{"compound": "amorphous SiO2 with a methylated surface, used as a model of SiOCH, having 2.8 Si-CH3 and 1.4 OH per square nanometer", "system": "reaction O-[C3H9Si]* + Si2Cl6 → O-Si(SiCl3)Cl2* + [C3H9Si]Cl at a full inhibitor layer of (dimethylamino)trimethylsilane (bound by SiMe3(NMe2) + H* → SiC3H9* + C2H7N; 0.7 per nm²), A = 1.45 nm² per cell", "method": "ωB97M-V//r2SCAN+rVV10", "remark": "not checked against measurements; an unconfirmed saddle; one patch of a glass that a learned potential made; the slab may have a lower form", "transition-state energy (relative to the separated reactants) [eV]": 1.76, "activation barrier (from the adsorbed state) [eV]": 2.34}